Calculated properties

crystal & space group & system & method & result \\
\hline
ordered Mg$_{0.5}$Zn$_{0.5}$SiO$_3$ & R3, No. 146 & uniaxially strained by -3.6% along [11-20], zero transverse strain & GGA-PBEsol & average distance from each atom to its closest neighbor 1.790 angstrom; shortest Mg nearest-neighbour distance 1.960 angstrom; first-shell Mg bond distance (max.) 2.170 angstrom \\
ordered W$_{0.5}$Mo$_{0.5}$S$_{1.5}$Se$_{0.5}$ & P3m1, No. 156 & uniaxially strained by -4.5% along [0001], zero transverse strain & PBE+D3(BJ) & average distance from each atom to its closest neighbor 2.419 angstrom; shortest S nearest-neighbour distance 2.399 angstrom; first-shell S bond distance (max.) 2.400 angstrom \\
B$_2$GeO$_6$Pb & R-3, No. 148 & +3% biaxial (0001) strain at constant perpendicular cell length & GGA-PBEsol & average distance from each atom to its closest neighbor 1.573 angstrom; shortest B nearest-neighbour distance 1.395 angstrom; first-shell B bond distance (max.) 1.395 angstrom \\
Os$_3$Si & Fm-3m, No. 225 & lattice fixed to that of Mo$_3$Si & GGA-PBE & average distance from each atom to its closest neighbor 2.685 angstrom; mean Os-site bond distance (CN = 8) 2.685 angstrom \\
S$_2$W & - & atomically thin sheet, under an in-plane biaxial strain of -2% & GGA-PBE & average distance from each atom to its closest neighbor 2.418 angstrom; vertical height h between the lowest and highest atoms 3.525 angstrom; shortest W nearest-neighbour distance 2.398 angstrom; first-shell W bond distance (max.) 2.741 angstrom \\
Hf4Zr3N7 & R-3m & +1% uniaxial strain along [0001], other dimensions held & GGA-PBEsol & average distance from each atom to its closest neighbor 2.249 angstrom; shortest Hf nearest-neighbour distance 2.227 angstrom; first-shell Hf bond distance (max.) 2.267 angstrom \\
ordered ZrSe$_{1.75}$S$_{0.25}$ & - & atomically thin sheet & GGA-PBEsol & average distance from each atom to its closest neighbor 2.616 angstrom; vertical height h between the lowest and highest atoms 3.366 angstrom; lattice parameter a 7.263 angstrom; mean Zr-site bond distance (CN = 6) 2.682 angstrom \\
Br$_6$GdY & - & atomically thin sheet, under an in-plane biaxial strain of +1% & GGA-PBE & average distance from each atom to its closest neighbor 2.824 angstrom; vertical height h between the lowest and highest atoms 3.236 angstrom; shortest Br nearest-neighbour distance 2.820 angstrom; first-shell Br bond distance (max.) 2.853 angstrom \\
ordered SrZr$_{0.5}$Hf$_{0.5}$O$_3$ & P4/mmm, No. 123 & lattice fixed to that of Sr$_2$ZrTiO$_6$ & GGA-PBE & average distance from each atom to its closest neighbor 2.192 angstrom; mean Hf-site bond distance (CN = 6) 2.025 angstrom \\
GaS & - & atomically thin sheet, lattice fixed to that of GaSe & GGA-PBEsol & average distance from each atom to its closest neighbor 2.381 angstrom; vertical height h between the lowest and highest atoms 4.452 angstrom; mean S-site bond distance (CN = 3) 2.381 angstrom \\
AlInO$_3$ & Imma, No. 74 & lattice fixed to that of LaAlO$_3$ & GGA-PBEsol & average distance from each atom to its closest neighbor 2.005 angstrom; mean In-site bond distance (CN = 12) 2.702 angstrom \\
BVO4 & I-4 & +1.6% uniaxial strain along [110], other dimensions held & GGA-PBEsol & average distance from each atom to its closest neighbor 1.500 angstrom; shortest O nearest-neighbour distance 1.459 angstrom; first-shell O bond distance (max.) 1.460 angstrom \\